{"formula": "orthorhombic AsCuPtS2", "sg": "No. 36", "xc": "r²SCAN", "EFG Vzz (Cu) [×10²¹ V/m²]": 2.20, "η of the EFG at Cu": 0.75, "unsigned quadrupole coupling constant (QCC) of Cu [MHz]": 11.7, "highest NQR transition frequency for Cu [MHz]": 6.38, "EFG Vzz (As) [×10²¹ V/m²]": 16.5, "η of the EFG at As": 0.02}
{"formula": "orthorhombic Co2In3Y3", "sg": "No. 38", "xc": "r²SCAN", "orbital-resolved DOS at EF for Y 4d (eV⁻¹ per Y atom)": 0.58, "orbital-resolved DOS at EF for Co 3d (eV⁻¹ per Co atom)": 0.56, "orbital-resolved DOS at EF for In 5s (eV⁻¹ per In atom)": 0.030, "orbital-resolved DOS at EF for In 5p (eV⁻¹ per In atom)": 0.47}